[phonons alone in PBEsol, at 300 K] MgNi3B2 in P6_222, No. 180: electron mean free path λ (300 K) = 13.5 nm